HISS predicts that Zn replacing Hf near the interface of an amorphous HfO2 layer on amorphous InGaZn4O7 (d = 1.9 Å from interface 2 into a-HfO2, local coordination 8 × O) (remark: one site in one model; a metastable level in HSE06; includes a wider rearrangement of the stack; a charge may be bound only by the small cell; the same calculation in HSE06 missed its lab check) has a thermodynamic charge-state transition energy (-1/-2) measured from the valence band top of amorphous InGaZn4O7 of 1.51 eV.
DFT-r2SCAN gives carbon substituting for oxygen together with added hydrogen near the amorphous Al2O3/amorphous InGaZn4O7 interface (in the amorphous InGaZn4O7, 6.6 Å away from interface 1) (remark: one site in one model; a metastable level in HSE06; the glass itself may hold the carrier; includes a wider rearrangement of the stack; the same calculation in HSE06 missed its lab check) a thermodynamic charge-state transition energy (+4/+3) measured from the valence band top of amorphous InGaZn4O7 of 0.38 eV.